| Crystal | Symmetry | Case | Functional | Remark | Result |
|---|---|---|---|---|---|
| amorphous Si2N2O (1.7 NH2/nm², 3.4 OH/nm², 3.4 NH/nm²) | - | reaction O-H* + HfCl4 → O-HfCl3* + HCl, 1.18 nm² supercell | rev-vdW-DF2//r²SCAN+rVV10 | not checked against measurements; its edge-sharing tetrahedra may be unusually reactive; one patch of a glass that a learned potential made; the slab has a lower form | energy of the separated products relative to the separated reactants -0.29 eV |
| gaseous methylhydrazine (MeNHNH2) | - | C atom (bonded to 3 H and N), gas phase, single molecule | HSE06 ΔSCF on r²SCAN+rVV10 geometries | - | C 1s core ionization energy (vacuum-level reference, calibrated using one measured peak) 291.61 eV; C 1s binding energy shift relative to C bonded to 4 H in gas-phase CH4 0.77 eV |
| TiO2 | P42/mnm | slip by [10-1] on (101), between atomic planes 0.76 Å apart | r2SCAN | not checked against measurements; the crystal is soft or unstable, so it depends on the cell's height | γus (normal relaxation only) 2161 mJ/m²; position of the unstable stacking fault as a fraction of the slip vector (normal relaxation only) 0.29; theoretical shear strength from the maximum slope of the γ-surface slip path, with relaxation only perpendicular to the slip plane 27.18 GPa |
| EI fragmentation LaO + e⁻ → O⁺ + La + 2e⁻ in the gas phase | - | - | r²SCAN-D4//ωB97X-D3(BJ) | not checked against measurements; includes a large, rough spin-orbit shift; an atom's spin-orbit lowering may be too small | reaction threshold energy from thermochemistry at 0 K 21.46 eV |
| hydrogenated silicon nitride glass (SiN:H, H atomic fraction 20%) represented by Si44N62H26 | - | reaction Si-N + HF → Si-F + H-N of one molecule with one Si-N bond, one typical bond, r = 1.76 Å, θ(Si–N–Si) = 120°/122° to it, nearest neighbors of attacked Si: 4 N, of leaving N: 3 Si | r²SCAN+rVV10 | this method missed its lab check on reaction energies; the glass is a bond-switching model; other bonds change too; the attacked bond doesn't fully break | G(products) − G(reactants) at 25 °C with each gas at 1 bar 1.03 eV; G(products) − G(reactants) at 400 °C with each gas at 1 bar 1.64 eV; G(products) − G(reactants) at 900 °C with each gas at 1 bar 2.41 eV |
| MeOH adsorbed on fluorinated β-Ga2O3(010), with 2.9 terminal F and 8.7 bridging F per nm² | - | intact molecule, surface coverage 0.73 nm^-2 | r²SCAN+rVV10 | not checked against measurements; the surface is metastable, as it has a lower form | E_ads (negative for stable adsorption) -1.85 eV |
| diffusion of the Co vacancy in bulk CoSi2 | - | - | r²SCAN+rVV10 | the same calculation in r2SCAN missed its lab check | Em 2.66 eV |
| InGaZnO4 in the amorphous phase | - | In atom (with a share of the trapped electrons; neighbours O at 2.08, 2.13 and 2.15 Å; nearest metal Ga at 2.66 Å; 4.68 Å from the defect) at interstitial H (charge -1; as a hydroxyl; nearest metals Zn at 2.4 Å, Zn at 2.4 Å, Zn at 2.5 Å, In at 2.7 Å and Ga at 2.8 Å) | r2SCAN | such values missed their lab check, which had only other elements; a learned potential made the glass; metals trap two of the electrons, and in HSE06 such forms are almost never as stable as charge +1; includes a lasting rearrangement of the glass; the sign means little, as η is near 1 | C_Q(¹¹⁵In) 330 MHz; electric field gradient asymmetry parameter 0.97 |
| Hf5Ge3 | P63/mcm | relaxed using the r2SCAN functional | PBEsol | - | ρ₀λ product along a (constant mean free path approximation) 30.6 ×10⁻¹⁶ Ω m²; c-axis ρ₀λ figure of merit in the constant-mean-free-path approximation 15.8 ×10⁻¹⁶ Ω m²; ρλ product (constant mean free path, from the direction-averaged conductivity) 23.4 ×10⁻¹⁶ Ω m² |
| silicon (Si) | - | substitutional selenium impurity adjacent to an interstitial oxygen atom, charge 0, atom: Si with 1 O at 1.61 Å, 2 Si at 2.32 Å and 1 Se at 2.43 Å, 1.6 Å from the defect | HSE06 ΔSCF on r²SCAN geometries | such values missed their lab check; one k-point can split like atoms by about 0.3 eV; the frozen core may make Si's shifts 10 to 20% too large | Si 2p core-level binding energy shift from the defect-free crystal 1.06 eV |
| gas-phase reaction Ti(NMe2)3(hfac) → Ti(NMe2)3 + hfac | - | hfac: hexafluoroacetylacetonato | a collision-limit estimate on ωB97M-V//PBE0-D3(BJ) | not checked against measurements | log10 of an upper bound on the high-pressure rate constant in s⁻¹ at 200 °C -28.2; log10 of an upper bound on the high-pressure rate constant in s⁻¹ at 300 °C -19.5; log10 of an upper bound on the high-pressure rate constant in s⁻¹ at 400 °C -13.4 |
| alpha-quartz SiO2 | P3221 | Te on O's site, net spin 1 μB at charge +1 and 0 μB at charge 0 | DD-r²SCAN | such values missed their lab check | Eem for electron capture at q = +1 (vertical, if radiative) 5.10 eV; vertical optical ionization energy, electron to the conduction band, initial charge state 0 7.06 eV; vertical optical emission energy, defect to valence band, charge 0 before capture 3.52 eV; E_opt (vertical), hole photoionization to the valence band from charge +1 5.49 eV |
| bare (110) face of molybdenum | - | butyltrihydroxysilane adsorbed, 1.12 nm² supercell | r²SCAN+rVV10 | - | shortest Si–Mo distance between the molecule and the surface (Si in the molecule, Mo in the surface) 2.63 Å; shortest O–Mo distance between the molecule and the surface (O in the molecule, Mo in the surface) 2.21 Å; percentage elongation of the most stretched Si-O bond of the adsorbate 18 %; Bader net charge of the adsorbate -0.87 e |
| elementary step CH3C(CH)CHC(CH2)CH2* + O* → CH3C(C)CHC(CH2)CH2* + OH* on Ru(10-15) | - | - | optB88-vdW//rev-vdW-DF2 | the same calculation in rev-vdW-DF2 missed its lab check | reaction barrier referenced to the separately adsorbed reactants 1.17 eV |
| wz-GaN with a cation-site Sc concentration of 16.7% | - | zero external stress, single Ga40Sc8N48 SQS cell, concerted ferroelectric switching via layered hexagonal geometry | LDA | - | half of the polarisation reversal 2P_s along the c-axis 128.5 μC/cm2 |
| 4H-SiC(0001), with one OH on each top Si atom | - | surface O atom (bonded to H and Si, and to Mo of the adsorbate; donating an H bond to O; level with the adsorbate-free surface's top heavy atom; one of 2 alike) beside the adsorbed product of the step O-H* + MoO2Cl2 → O-MoO2Cl* + HCl, coverage 1.02 per nm² | r²SCAN ΔSCF on r²SCAN+rVV10 geometries | its lab check passed, but had no case like this; an idealized termination; the product may have lower forms | O 1s BE (vs. E_vac of the adsorbate-free surface, one-point calibration to experiment) 537.19 eV |
| adsorbed CH3CH2CH2 on Ni(111) | - | - | rev-vdW-DF2 | this method missed its lab check | E_form using CH4 gas and H2 gas as references 1.60 eV |
| amorphous In-Zn oxide (In:Zn = 1:1) | - | Zn atom (bonded to 4 O; 2.28 Å from the defect) at an O vacancy (charge +2; the missing O was bonded to 1 In and 3 Zn; nearest metals Zn at 2.3 Å, Zn at 2.3 Å, Zn at 2.5 Å, In at 2.5 Å and Zn at 3.0 Å) | r2SCAN | such values missed their lab check; a learned potential made the glass; the sign means little, as η is near 1 | electric quadrupole interaction constant C_Q(⁶⁷Zn) -18.6 MHz; electric field gradient asymmetry parameter 0.96 |
| SrNiIn4 | Cmcm | r²SCAN geometry, a < c < b setting | LAK + Boltzmann transport with a constant mean free path | not checked against measurements | three-axis average of the transverse orbital MR at a field-mean free path product of 100 T nm 3.6 %; three-axis average of the transverse orbital MR at a field-mean free path product of 1000 T nm 69 %; ordinary (orbital) longitudinal magnetoresistance averaged over three axes at a field–mean-free-path product of 100 T nm 1.5 %; ordinary (orbital) longitudinal magnetoresistance averaged over three axes at a field–mean-free-path product of 1000 T nm 21 % |
| amorphous indium gallium zinc oxide with an atomic ratio of In:Ga:Zn = 2:1:1 | - | In atom (bonded to 5 O; 3.48 Å from the defect) at interstitial H (charge +1; as a hydroxyl; nearest metals Ga at 2.4 Å, In at 2.7 Å, In at 2.8 Å, Ga at 2.9 Å and Zn at 3.0 Å) | r2SCAN | such values missed their lab check, which had only other elements; a learned potential made the glass | C_Q(¹¹⁵In) 255 MHz; electric field gradient asymmetry parameter 0.41 |
| SiO adsorbed on the Al-terminated Al3Ta(110) surface | - | - | rev-vdW-DF2 | this method missed its lab check | adsorption energy (negative values indicate binding) -2.20 eV; ΔE_form with H2O, SiH4 and H2 gases as the energy reference -0.89 eV |
| gaseous Mo(MeCp) | - | name: (methylcyclopentadienyl)molybdenum | ωB97M-V//ωB97X-D3(BJ) | not checked against measurements | vertical electron affinity EA_v 0.75 eV; adiabatic electron affinity (EA_a) 0.94 eV; anion VDE 0.98 eV |
| gaseous SOF2 | - | name: thionyl fluoride | binary-encounter-Bethe (BEB) theory on Hartree-Fock orbitals with an ωB97M-V threshold | not checked against measurements | Maxwellian-averaged ionization rate coefficient at an electron temperature of 2 eV 2.1e-17 m³/s; Maxwellian-averaged ionization rate coefficient at an electron temperature of 3 eV 2.8e-16 m³/s; Maxwellian-averaged ionization rate coefficient at an electron temperature of 5 eV 2.8e-15 m³/s; Maxwellian-averaged ionization rate coefficient at an electron temperature of 10 eV 2.2e-14 m³/s |
| NiSi(010) slab with one C atom substituted at the Ni site 5.0 Å below its Ni/Si-terminated surface | - | indexed with b < a < c, C off-site after relaxation | rev-vdW-DF2 | - | vertical position of C above the clean surface's outermost atoms -4.98 Å; distance of C from the ideal lattice position 0.95 Å; C–Si NN distance 1.90 Å; C–Ni NN distance 2.01 Å; QTAIM charge of C -2.32 e; maximal displacement magnitude among host atoms 0.51 Å |